According to PET-OMat-S (machine-learned potential), W<sub>2</sub>Ta<sub>2</sub>C<sub>3</sub> (C2/m) has a bulk modulus B<sub>0</sub> of 282 GPa. At the HISS level, YZr2N3 (P-3m1) shows a bulk modulus B<sub>0</sub> of 248 GPa. According to PET-OMAD-S (machine-learned potential), ordered CuIn<sub>0.5</sub>Ga<sub>0.5</sub>TeSe (P1) has a bulk modulus B<sub>0</sub> of 56 GPa. According to PBEsol, WIr<sub>5</sub> (Cmmm) has a bulk modulus B<sub>0</sub> of 376 GPa. According to SevenNet-0 (machine-learned potential), CuAuIn2Te4 (I-4) has a bulk modulus B<sub>0</sub> of 41 GPa. At the PET-OMat-S (machine-learned potential) level, ordered K<sub>0.5</sub>Na<sub>0.5</sub>ZnP (P-3m1) shows a bulk modulus B<sub>0</sub> of 38 GPa. At the PET-OMat-S (machine-learned potential) level, Cr<sub>2</sub>Sn (I4/mmm) shows a bulk modulus B<sub>0</sub> of 108 GPa. According to PBEsol, Y<sub>3</sub>LuAl<sub>4</sub> (Im-3m) has a bulk modulus B<sub>0</sub> of 69 GPa.